DFT results

## IrBiO₄(001) slab (space group P2₁/c, monoclinic), 3.7 Å slab
r²SCAN results
mean distance to the nearest neighbour: 1.906 Å
distance between the film's outermost nuclei: 3.339 Å
shortest distance between two atoms: 1.797 Å

## TaWN₂(11-20) slab (space group P3m1, trigonal), 7.5 Å slab
r²SCAN results
mean distance to the nearest neighbour: 1.970 Å
distance between the film's outermost nuclei: 6.918 Å
shortest distance between two atoms: 1.895 Å

## Ti₂Cr₂C₃N(11-20) slab (space group R-3m, rhombohedral), 7.3 Å slab
r²SCAN results
mean distance to the nearest neighbour: 1.980 Å
distance between the film's outermost nuclei: 6.016 Å
shortest distance between two atoms: 1.854 Å

## CaMgPt₂Al(100) slab (space group I-4m2, tetragonal), 12.3 Å slab
r²SCAN results
mean distance to the nearest neighbour: 2.625 Å
distance between the film's outermost nuclei: 10.62 Å
shortest distance between two atoms: 2.443 Å

## SrPd₂Sb₂, (100) film, around 14 angstroms thick, outermost palladium swapped out for copper
GGA-PBEsol results
mean distance to the nearest neighbour: 2.746 Å
height between the outermost atoms: 12.02 Å
distance from a replaced site to the nearest atom of the rest of the film: 2.575 Å

## Co₂Pt₅Ni₃(100) slab (space group C2/m, monoclinic), 12.2 Å slab
GGA-PBEsol results
mean distance to the nearest neighbour: 2.547 Å
distance between the film's outermost nuclei: 11.12 Å
shortest distance between two atoms: 2.451 Å

## Hf₂ZrIrAu₂Al₃(010) slab (space group Amm2, orthorhombic), 5.8 Å slab
r²SCAN results
mean distance to the nearest neighbour: 2.577 Å
distance between the film's outermost nuclei: 4.437 Å
shortest distance between two atoms: 2.513 Å

## Ba5Sr4Mg (space group P4/mmm), (101) surface, 12.9 Å film
r²SCAN results
mean distance to the nearest neighbour: 4.112 Å
distance between the film's outermost nuclei: 13.21 Å
shortest distance between two atoms: 3.749 Å

## Ruddlesden-Popper dibarium stannate(100) slab, 8.3 Å slab
HSE06 results
mean distance to the nearest neighbour: 2.219 Å
distance between the film's outermost nuclei: 6.703 Å
shortest distance between two atoms: 2.010 Å

## MnCoGe (space group P-62m), (10-10) surface, 21.0 Å film
GGA-PBEsol results
mean distance to the nearest neighbour: 2.376 Å
distance between the film's outermost nuclei: 19.70 Å
shortest distance between two atoms: 2.284 Å

## Hf₃NbCN₂(010) slab (space group Imm2, orthorhombic), 6.8 Å slab
r²SCAN results
mean distance to the nearest neighbour: 2.172 Å
distance between the film's outermost nuclei: 4.877 Å
shortest distance between two atoms: 2.044 Å

## Mn₂FeAl₃(101) slab (space group P4/mmm, tetragonal), 5.4 Å slab
GGA-PBEsol results
mean distance to the nearest neighbour: 2.516 Å
distance between the film's outermost nuclei: 4.872 Å
shortest distance between two atoms: 2.469 Å